Within ωB97M-V//r²SCAN+rVV10, the reaction O-H* + Hf(NMe2)4 → O-Hf(NMe2)3* + HNMe2 (Hf(NMe2)4 = tetrakis(dimethylamido)hafnium) at a full inhibitor layer of benzotriazole (bound by benzotriazole + OH* → C6H4N3* + H2O; 2.1 per nm²) on amorphous SiO2 with 4.1 OH per nm² (1.45 nm² cell) (remark: not checked against measurements; one patch of a glass that a learned potential made; the slab has a lower form) is found to have a transition-state energy (relative to the separated reactants) of -0.65 eV, an activation barrier (from the adsorbed state) of 0.36 eV, a reaction energy (from the separated reactants to the adsorbed products) of -2.32 eV and a reaction energy (from the separated reactants to the separated products) of -1.60 eV.
Within PBEsol on r²SCAN+rVV10 geometries, a shorted capacitor of tetragonal (P4mm) BaTiO3 (001) between Pt(001) electrodes (21 cation planes thick, ending in TiO2, fcc Pt strained to fit the film, abrupt single-domain model) (remark: the same calculation in HSE06 missed its lab check; carriers spilled into the film in r2SCAN+rVV10, so barriers and fields reflect a pinned band edge, not the interface) is found to have an electron barrier (interface that the polarization points away from) of 0.26 eV, an electron barrier (interface that the polarization points toward) of -0.26 eV, a hole barrier (interface that the polarization points away from) of 1.56 eV and a hole barrier (interface that the polarization points toward) of 2.08 eV.
the aqueous conversion of [Bi(H3SiO4)(H2O)7]²⁺ (dodecahedral, singlet, ligand bound by 1 O, protonated at O ×3) to [Bi(H3SiO4)(H2O)6]²⁺ (pentagonal bipyramidal, singlet, ligand bound by 1 O, protonated at O ×3) (balanced by liquid water; ligand, in any protonation state: silicate) was studied in ωB97M-V/SMD//B3LYP-D4 with no outer waters (remark: not checked against measurements), where its standard Gibbs energy change at 25 °C equals 3.4 kJ/mol.
Within HSE06 on r²SCAN+rVV10 geometries, the P21/c monoclinic phase of HfO2 with La dopants on 3.12% of cation sites and Ta co-dopants on 3.12% (stress-free, one quasi-random Hf30LaTaO64 cell) (remark: not checked against measurements) is found to have a calculated band gap (counting any defect levels) of 5.3 eV.
The reaction HfCp(NMe2)3 → Hf(C5H5)(NMe2)2* + NMe2* (HfCp(NMe2)3 = (cyclopentadienyl)tris(dimethylamido)hafnium) at a full inhibitor layer of 1,2,4-triazole (bound by triazole → C2H2N3* + ½ H2; 5.4 per nm²) on clean (111) surface of copper (1.48 nm² cell) was studied in rev-vdW-DF2//r²SCAN+rVV10 (remark: not checked against measurements; a lower path may exist; an unconfirmed saddle; the inhibitors move aside, over an unknown barrier), where its transition-state energy (relative to the separated reactants) equals 1.27 eV, its activation barrier (from the adsorbed state) equals 2.47 eV and its shift of the transition-state energy by the inhibitor (inhibited less uninhibited surface, each at its best site) equals 1.47 eV.
Within HSE06 on r²SCAN geometries, an In atom (bonded to 5 O; 3.36 Å from the defect) at an O vacancy holding one H (charge -1; as H on metal; the missing O was bonded to 1 In and 3 Zn; nearest metals Ga at 1.5 Å, In at 1.8 Å, Zn at 2.5 Å, Zn at 2.6 Å and Zn at 3.3 Å) in amorphous In-Ga-Zn oxide (In:Ga:Zn = 1:1:4) (remark: such values missed their lab check, which had only other elements; a learned potential made the glass; metals trap two of the electrons, and in HSE06 such forms are almost never as stable as charge +1) is found to have a quadrupole coupling C_Q of ¹¹⁵In of -170 MHz.
The band of the scissor of NH2 bonded to Si (2 modes per cell) at the reacting site after the step N-H* + HfCl4 → N-HfCl3* + HCl on 2×1-reconstructed (100) face of silicon with each row consisting of identically oriented NH2–Si–Si–H dimers (1.2 nm² cell) was studied in DFT-PBEsol (remark: not checked against measurements; the product may have lower forms), where its infrared intensity (per cell, field normal to the surface) equals 21 km/mol.
the gas-phase reaction e + InCl(NH2)2 → NH2⁺ + InCl(NH2) + 2e was studied in PBE0-D3(BJ)//ωB97X-D3(BJ) (remark: not checked against measurements), where its thermochemical threshold energy at 0 K equals 13.94 eV.
the reaction Ru(C2H5)Cp(CO)2* + O* → Ru(C2H5)Cp(CO)* + CO2* on Ru(0001) was studied in RPBE//rev-vdW-DF2 (remark: this method puts whole depositions too far uphill), where its reaction energy (each species adsorbed separately) equals 0.78 eV.
Within DFT (r2SCAN), Pb substituting for Si in Si2ON2 in Cmc21, No. 36 is found to have a distance from the Pb atom to its nearest neighbour, O (charge +1) of 1.98 Å, a displacement of the Pb atom from the lattice site (charge +1) of 0.43 Å, a distance from the Pb atom to its nearest neighbour, O (charge 0) of 2.00 Å, a displacement of the Pb atom from the lattice site (charge 0) of 0.23 Å, a distance from the Pb atom to its nearest neighbour, O (charge -2) of 2.13 Å and a displacement of the Pb atom from the lattice site (charge -2) of 1.66 Å.
Within PBEsol + transition-state theory with r²SCAN vibrations, Hf2Si in I4/mcm, No. 140 (0.2 at.% excess Hf) (remark: the same calculation in r2SCAN missed its lab check on diffusion in compounds; a lower path may exist) is found to have a Arrhenius activation energy at 300 °C of the net-transport (not tracer) diffusivity of whole formula units (in the basal plane) of 6.12 eV, a log10 of the net-transport (not tracer) diffusivity of whole formula units in cm²/s at 100 °C (in the basal plane) of -83.2, a log10 of the net-transport (not tracer) diffusivity of whole formula units in cm²/s at 300 °C (in the basal plane) of -54.3 and a log10 of the net-transport (not tracer) diffusivity of whole formula units in cm²/s at 400 °C (in the basal plane) of -46.3.
In on Hf's site in monoclinic HfO2 in P21/c (charge -1, no free-carrier scattering, 1e20 defects/cm³) was studied in PBEsol (partly with r²SCAN force constants) + T-matrix and Boltzmann transport (remark: the same calculation in r2SCAN missed its lab check on dopants that give free carriers; the defect's scattering is probably a little low; the host's anharmonic force constants fit less well than usual), where its mean phonon-defect scattering rate (1.5 THz) equals 1.2 ns⁻¹, its mean phonon-defect scattering rate (2 THz) equals 3.8 ns⁻¹, its mean phonon-defect scattering rate (3 THz) equals 13 ns⁻¹, its mean phonon-defect scattering rate (4 THz) equals 22 ns⁻¹, its mean phonon-defect scattering rate (6 THz) equals 19 ns⁻¹ and its mean phonon-defect scattering rate (8 THz) equals 43 ns⁻¹.
Within r²SCAN ΔSCF on r²SCAN+rVV10 geometries, a Cl atom (in ClH2Si; bonded to Si) of reacted SiH2Cl2 (split into ClH2Si (on O) and Cl (on Ga)) on amorphous InGaZnO4 surface at a coverage of 6.9 OH per nm² (coverage 0.86 per nm²) (remark: not checked against measurements; one small patch, and a learned potential made the glass; the surface is metastable, as it has a lower form; other products may be lower) is found to have a core-level Cl 2p3/2 binding-energy shift (relative to Cl bonded to Si in gaseous SiH2Cl2) of -1.87 eV, an initial-state part of the Cl 2p3/2 shift (relative to Cl bonded to Si in gaseous SiH2Cl2) of -0.66 eV and a final-state (screening) part of the Cl 2p3/2 shift (relative to Cl bonded to Si in gaseous SiH2Cl2) of -1.21 eV.
Within DFT (r2SCAN), a Zn atom (bonded to 4 O; 2.37 Å from the defect) at interstitial H (charge -1; as a hydroxyl; nearest metals Zn at 2.4 Å, Zn at 2.5 Å, In at 2.7 Å, In at 2.7 Å and In at 3.5 Å) in amorphous In-Zn oxide (In:Zn = 5:1) (remark: not checked against measurements; a learned potential made the glass; it may ionize in a larger cell; metals trap two of the electrons, and in HSE06 such forms are almost never as stable as charge +1; includes a lasting rearrangement of the glass; without the cell's charged background, about 0.2 eV higher per unit of positive charge; with the core hole its sign may differ) is found to have an initial-state Zn 1s binding-energy shift (relative to its element's mean in the defect-free film) of -0.06 eV and an initial-state Zn 1s binding-energy shift (relative to the same atom without the defect) of 0.03 eV.
An F atom (in F4Mo; bonded to Mo, and to Mo of the surface) of reacted MoF6 (split into F4Mo (on Mo and O) and 2 × F (on Mo)) on Mo(110)-(2×1) with 0.5 ML of O in threefold hollow sites (coverage 0.89 per nm²) was studied in r²SCAN ΔSCF on r²SCAN+rVV10 geometries (remark: its lab check passed, but had no case like this; other products may be lower), where its core-level F 1s binding energy (from the Fermi level, calibrated to one measured line) equals 684.09 eV.
Within r²SCAN+rVV10, layered hexagonal (held flat) GaN with Mg on 25% of the cation sites and Ta on 12.5% of the cation sites (stress-free, one quasi-random Ga30Mg12Ta6N48 cell) is found to have a mean Bader charge of Ga of 1.69 e, a mean Bader charge of Ta of 2.54 e, a mean Bader charge of Mg of 1.71 e and a mean Bader charge of N of -1.80 e.
O in place of one Ni atom 1.7 Å below the Ni/Si-terminated NiSi(111) surface (axes b < a < c, O relaxes off the site) was studied in rev-vdW-DF2 (remark: this method missed its lab check on pure metals; metastable, as the impurity lies lower away from the site; reference state: a whole plane shifted sideways, so it may depend on the slab's size), where its segregation energy (from the like site 4.0 Å deep, negative if this site is favored) equals -1.05 eV.
Within hybrid DFT (HSE06), a C dangling bond (backed by three Si, a C adatom over a second-layer C) with N in place of the C near the interface of SiO2 on the polar faces of 4H-SiC (0.4 Å into the amorphous SiO2 from interface 1, the Si face, (0001), of 4H-SiC against SiO2) (remark: one site in one model) is found to have a net spin moment (charge state -1) of 1 μB, a length of the N atom's shortest bond, to Si (charge state -1) of 1.782 Å, an intrinsic atomic orbital (IAO) charge of the N atom (charge state -1) of -1.05 e and a largest Hirshfeld spin of one atom, on Si (charge state -1) of 0.55 μB.
an O vacancy near the interface of amorphous Al2O3 on amorphous InGaZn4O7 (6.4 Å into the amorphous InGaZn4O7 from interface 1, total charge +1, reaction: H in the O vacancy → the vacancy + H on a nearby anion) was studied in DFT (r2SCAN) (remark: one path at one site in one model; not checked against measurements), where its forward barrier equals 0.96 eV.
the aqueous cleavage of the Si-H bond of Si(GeH3)(OH)2-H (a cluster model of SiGe) by F⁻ (3 further explicit waters, etchant at 1 mol/L, associative path) was studied in PBE0-D3(BJ)/SMD//B3LYP-D4 (remark: this method missed its lab check), where its Gibbs energy of the reactant complex relative to the separated reactants (25 °C) equals 11.1 kJ/mol, its Gibbs energy of the first transition state relative to the separated reactants (Si-F forms, 25 °C) equals 40.5 kJ/mol, its Gibbs energy of the first intermediate relative to the separated reactants (adduct, 25 °C) equals 28.3 kJ/mol, its Gibbs energy of the second transition state relative to the separated reactants (Si-H breaks, 25 °C) equals 64.2 kJ/mol, its Gibbs energy of the second intermediate relative to the separated reactants (with the bond broken and a new group on the center, 25 °C) equals 49.6 kJ/mol and its Gibbs energy of the third transition state relative to the separated reactants (H transfer, 25 °C) equals 66.9 kJ/mol.
Pbca-phase HfO2:Sn (Sn on 3.12% of cation sites) containing uncompensated vacancies on 3.12% of O sites (stress-free, one quasi-random Hf31SnO62 cell) was studied in DFT (r2SCAN) (remark: not checked against measurements), where its shortest edge of the pseudocubic cell equals 5.000 Å, its middle edge of the pseudocubic cell equals 5.070 Å and its longest edge of the pseudocubic cell equals 5.232 Å.
Within BEEF-vdW on rescaled rev-vdW-DF2 geometries, the Mo_W defect 2.2 Å below the W(110) surface (remark: the same calculation in rev-vdW-DF2 missed its lab check on pure metals) is found to have a substitution energy (Mo taken from solid Mo, W returned to solid W) of -0.04 eV and a segregation energy (from the like site 4.4 Å deep, negative if this site is favored) of -0.01 eV.
the reaction Al(C2H5)(CH3O)* → Al(C2H5)* + CH3O* on Al-terminated Al3Ta(110) was studied in r²SCAN+rVV10//rev-vdW-DF2 (remark: this method puts whole depositions too far uphill), where its reaction energy (each species adsorbed separately) equals 0.69 eV.
tetragonal (P42/nmc) ZrO2 doped with 6.25 at.% Ge (cation basis) (clamped to the polar phase's (111) plane at +3% biaxial strain, in its own lowest orientation, one quasi-random Zr30Ge2O64 cell) was studied in r²SCAN+rVV10 (remark: the tetragonal cell is distorted, and is tetragonal only on average), where its mean Bader charge of Ge equals 2.48 e, its mean Bader charge of Zr equals 2.69 e and its mean Bader charge of O equals -1.34 e.
An O atom (of a hydroxyl; neighbours Ga at 1.97 Å (which has 5 O), Zn at 2.10 Å (4 O), Zn at 2.21 Å (4 O); H at 0.971 Å; 0.97 Å from the defect) at interstitial H (charge +1; as a hydroxyl; nearest metals Ga at 2.3 Å, Zn at 2.4 Å, Zn at 2.5 Å, Zn at 2.6 Å and In at 3.1 Å) in amorphous In-Ga-Zn oxide (In:Ga:Zn = 1:1:2) was studied in LAK ΔSCF on r²SCAN geometries (remark: a learned potential made the glass; without the cell's charged background, about 0.2 eV higher per unit of positive charge), where its core-level O 1s binding-energy shift (relative to its element's mean in the defect-free film) equals 2.22 eV.
Within HSE06+D3(BJ), an extra hydrogen atom in an interstitial position near the boundary between HfO2 (amorphous) and WSe2 (monolayer) (0.4 Å into the monolayer WSe2 from interface 1, bonded to 1 O at charge +1, bonded to 1 Hf at charge -1) (remark: one site in one model) is found to have a net spin moment (charge state 0) of 1 μB, a length of the H atom's shortest bond, to Se (charge state 0) of 1.558 Å, an intrinsic atomic orbital (IAO) charge of the H atom (charge state 0) of -0.02 e and a largest Hirshfeld spin of one atom, on W (charge state 0) of 0.57 μB.
W on Rh(110) in pseudomorphic registry (3 monolayers) was studied in r²SCAN+rVV10 (remark: the slab's magnetism may be an artefact), where its work function equals 4.43 eV, its shortest distance from the first layer to substrate Rh equals 2.62 Å, its Bader charge per atom of the first layer equals 0.59 e, its magnitude of the top layer's Hirshfeld spin moment per atom equals 0.01 μB and its top layer's d-band centre relative to the Fermi level equals 0.05 eV.
e + GeH(C2H3) → GeH⁻ + C2H3 (dissociative attachment, gas phase) was studied in B2GP-PLYP-D3(BJ)//ωB97X-D3(BJ) (remark: not checked against measurements), where its thermochemical threshold energy at 0 K equals 2.12 eV.
*SiHCl → *SiH + *Cl over Rh(211) was studied in optB88-vdW//rev-vdW-DF2 (remark: not checked against measurements), where its reaction energy (each species adsorbed separately) equals -1.31 eV.
Interstitial O in Zr in P63/mmc, No. 194 (most stable site, O next to 6 Zr, O taken from O2 gas) was studied in RPBE on rescaled r²SCAN geometries (remark: the same calculation in r2SCAN missed its lab check on heats of solution), where its solution energy (without zero-point energy) equals -5.07 eV and its solution energy (with zero-point energy from r2SCAN) equals -5.04 eV.
Within r²SCAN + transition-state theory with r²SCAN vibrations, Zr2Si in I4/mcm (stoichiometric crystal) (remark: this method missed its lab check on diffusion in compounds; a lower path may exist) is found to have a Arrhenius activation energy at 300 °C of the net-transport (not tracer) diffusivity of Zr (along c) of 5.58 eV, a log10 of the net-transport (not tracer) diffusivity of Zr in cm²/s at 100 °C (along c) of -75.6, a log10 of the net-transport (not tracer) diffusivity of Zr in cm²/s at 300 °C (along c) of -49.3, a log10 of the net-transport (not tracer) diffusivity of Zr in cm²/s at 400 °C (along c) of -42.0, a prefactor of the net-transport (not tracer) diffusivity of Zr (along c) of 0.6 cm²/s and an activation volume of the net-transport (not tracer) diffusivity of Zr (along c) of 1.17 atomic volumes.
Within DFT (LDA), the P21/c monoclinic phase of HfO2 with Y dopants on 12.5% of cation sites and Nb co-dopants on 12.5% (stress-free, one quasi-random Hf24Y4Nb4O64 cell) (remark: not checked against measurements) is found to have an energy relative to the polar Pca21 phase of -29.9 meV per formula unit.